DFT results

Cu3NbSe2S2 in Cmm2, p-type transport by r²SCAN with spin–orbit coupling -> absolute Seebeck coefficient S(T = 900 K) at doping level N = 1e+18 cm⁻³ 742 μV/K, absolute Seebeck coefficient S(T = 900 K) at doping level N = 1e+19 cm⁻³ 544 μV/K, absolute Seebeck coefficient S(T = 900 K) at doping level N = 1e+20 cm⁻³ 348 μV/K, absolute Seebeck coefficient S(T = 900 K) at doping level N = 1e+21 cm⁻³ 168 μV/K
La2MoO6 in I4_1/acd, p-type transport by HSE06 with spin–orbit coupling -> absolute Seebeck coefficient S(T = 900 K) at doping level N = 1e+18 cm⁻³ 830 μV/K, absolute Seebeck coefficient S(T = 900 K) at doping level N = 1e+19 cm⁻³ 632 μV/K, absolute Seebeck coefficient S(T = 900 K) at doping level N = 1e+20 cm⁻³ 433 μV/K, absolute Seebeck coefficient S(T = 900 K) at doping level N = 1e+21 cm⁻³ 233 μV/K
Hg3O2Cl2 in P21/c, holes by HSE06 with spin–orbit coupling -> absolute Seebeck coefficient S(T = 900 K) at doping level N = 1e+18 cm⁻³ 776 μV/K, absolute Seebeck coefficient S(T = 900 K) at doping level N = 1e+19 cm⁻³ 602 μV/K, absolute Seebeck coefficient S(T = 900 K) at doping level N = 1e+20 cm⁻³ 404 μV/K, absolute Seebeck coefficient S(T = 900 K) at doping level N = 1e+21 cm⁻³ 208 μV/K
Ga2Te5 (digallium pentatelluride) in Cmc2_1, p-type transport by r²SCAN with spin–orbit coupling (remark: The undoped crystal's own electrons and holes change the coefficient by 10 μV/K or more up to 10¹⁹ per cm³ at 900 K, and the second set's often at heavier doping and lower temperature too. Those values hang on the gap, and on giving electrons and holes the same relaxation time. r2SCAN usually makes a gap too narrow. HSE06 gives these bands a gap of 1.12 eV) -> absolute Seebeck coefficient S(T = 900 K) at doping level N = 1e+18 cm⁻³ 146 μV/K, absolute Seebeck coefficient S(T = 900 K) at doping level N = 1e+19 cm⁻³ 496 μV/K, absolute Seebeck coefficient S(T = 900 K) at doping level N = 1e+20 cm⁻³ 322 μV/K, absolute Seebeck coefficient S(T = 900 K) at doping level N = 1e+21 cm⁻³ 128 μV/K
BaPtSi in P213, electrons by r²SCAN with spin–orbit coupling (remark: The undoped crystal's own electrons and holes change the coefficient by 10 μV/K or more up to 10²¹ per cm³ at 300 K, up to 10²¹ at 600 K and up to 10²¹ at 900 K, and the second set's often at heavier doping and lower temperature too. Those values, of which some even have their sign reversed, hang on the overlap, and on giving electrons and holes the same relaxation time. HSE06 gives these bands no gap) -> absolute Seebeck coefficient S(T = 900 K) at doping level N = 1e+18 cm⁻³ 14 μV/K, absolute Seebeck coefficient S(T = 900 K) at doping level N = 1e+19 cm⁻³ 14 μV/K, absolute Seebeck coefficient S(T = 900 K) at doping level N = 1e+20 cm⁻³ 14 μV/K, absolute Seebeck coefficient S(T = 900 K) at doping level N = 1e+21 cm⁻³ 8 μV/K
α-BeCl2 in Ibam, holes by HSE06 with spin–orbit coupling -> absolute Seebeck coefficient S(T = 900 K) at doping level N = 1e+18 cm⁻³ 824 μV/K, absolute Seebeck coefficient S(T = 900 K) at doping level N = 1e+19 cm⁻³ 626 μV/K, absolute Seebeck coefficient S(T = 900 K) at doping level N = 1e+20 cm⁻³ 428 μV/K, absolute Seebeck coefficient S(T = 900 K) at doping level N = 1e+21 cm⁻³ 232 μV/K
InGaS2 in I4/mcm, electrons by HSE06 with spin–orbit coupling -> absolute Seebeck coefficient S(T = 900 K) at doping level N = 1e+18 cm⁻³ -17 μV/K, absolute Seebeck coefficient S(T = 900 K) at doping level N = 1e+19 cm⁻³ -38 μV/K, absolute Seebeck coefficient S(T = 900 K) at doping level N = 1e+20 cm⁻³ -85 μV/K
orthorhombic bismuth tantalate, electron transport by HSE06 with spin–orbit coupling -> absolute Seebeck coefficient S(T = 900 K) at doping level N = 1e+18 cm⁻³ -731 μV/K, absolute Seebeck coefficient S(T = 900 K) at doping level N = 1e+19 cm⁻³ -533 μV/K, absolute Seebeck coefficient S(T = 900 K) at doping level N = 1e+20 cm⁻³ -336 μV/K, absolute Seebeck coefficient S(T = 900 K) at doping level N = 1e+21 cm⁻³ -148 μV/K
AsPO4 in Pnma, p-type transport by r²SCAN with spin–orbit coupling -> absolute Seebeck coefficient S(T = 900 K) at doping level N = 1e+18 cm⁻³ 869 μV/K, absolute Seebeck coefficient S(T = 900 K) at doping level N = 1e+19 cm⁻³ 671 μV/K, absolute Seebeck coefficient S(T = 900 K) at doping level N = 1e+20 cm⁻³ 472 μV/K, absolute Seebeck coefficient S(T = 900 K) at doping level N = 1e+21 cm⁻³ 275 μV/K
BaAu2O4 in I4_1/a, p-type transport by r²SCAN with spin–orbit coupling (remark: The holes are so heavy that they may hop rather than move in bands, which the calculation assumes) -> absolute Seebeck coefficient S(T = 900 K) at doping level N = 1e+18 cm⁻³ 864 μV/K, absolute Seebeck coefficient S(T = 900 K) at doping level N = 1e+19 cm⁻³ 667 μV/K, absolute Seebeck coefficient S(T = 900 K) at doping level N = 1e+20 cm⁻³ 469 μV/K, absolute Seebeck coefficient S(T = 900 K) at doping level N = 1e+21 cm⁻³ 272 μV/K
BaSrHfSnO6 in F-43m, p-type transport by r²SCAN with spin–orbit coupling -> absolute Seebeck coefficient S(T = 900 K) at doping level N = 1e+18 cm⁻³ 841 μV/K, absolute Seebeck coefficient S(T = 900 K) at doping level N = 1e+19 cm⁻³ 643 μV/K, absolute Seebeck coefficient S(T = 900 K) at doping level N = 1e+20 cm⁻³ 444 μV/K, absolute Seebeck coefficient S(T = 900 K) at doping level N = 1e+21 cm⁻³ 246 μV/K
LaIr4B4 in P42/n, holes by HSE06 with spin–orbit coupling -> absolute Seebeck coefficient S(T = 900 K) at doping level N = 1e+18 cm⁻³ 13 μV/K, absolute Seebeck coefficient S(T = 900 K) at doping level N = 1e+19 cm⁻³ 13 μV/K, absolute Seebeck coefficient S(T = 900 K) at doping level N = 1e+20 cm⁻³ 13 μV/K, absolute Seebeck coefficient S(T = 900 K) at doping level N = 1e+21 cm⁻³ 13 μV/K
CdCN3H6I3 in Cc, p-type transport by HSE06 with spin–orbit coupling -> absolute Seebeck coefficient S(T = 900 K) at doping level N = 1e+18 cm⁻³ 723 μV/K, absolute Seebeck coefficient S(T = 900 K) at doping level N = 1e+19 cm⁻³ 524 μV/K, absolute Seebeck coefficient S(T = 900 K) at doping level N = 1e+20 cm⁻³ 327 μV/K, absolute Seebeck coefficient S(T = 900 K) at doping level N = 1e+21 cm⁻³ 131 μV/K
alpha-lead difluoride, electron transport by HSE06 with spin–orbit coupling -> absolute Seebeck coefficient S(T = 900 K) at doping level N = 1e+18 cm⁻³ -761 μV/K, absolute Seebeck coefficient S(T = 900 K) at doping level N = 1e+19 cm⁻³ -563 μV/K, absolute Seebeck coefficient S(T = 900 K) at doping level N = 1e+20 cm⁻³ -368 μV/K, absolute Seebeck coefficient S(T = 900 K) at doping level N = 1e+21 cm⁻³ -192 μV/K
AlPS4 in I222, electrons by r²SCAN with spin–orbit coupling -> absolute Seebeck coefficient S(T = 900 K) at doping level N = 1e+18 cm⁻³ -664 μV/K, absolute Seebeck coefficient S(T = 900 K) at doping level N = 1e+19 cm⁻³ -466 μV/K, absolute Seebeck coefficient S(T = 900 K) at doping level N = 1e+20 cm⁻³ -272 μV/K, absolute Seebeck coefficient S(T = 900 K) at doping level N = 1e+21 cm⁻³ -113 μV/K
Zr2ON2 in P1, electron transport by HSE06 with spin–orbit coupling -> absolute Seebeck coefficient S(T = 900 K) at doping level N = 1e+18 cm⁻³ -578 μV/K, absolute Seebeck coefficient S(T = 900 K) at doping level N = 1e+19 cm⁻³ -380 μV/K, absolute Seebeck coefficient S(T = 900 K) at doping level N = 1e+20 cm⁻³ -192 μV/K, absolute Seebeck coefficient S(T = 900 K) at doping level N = 1e+21 cm⁻³ -48 μV/K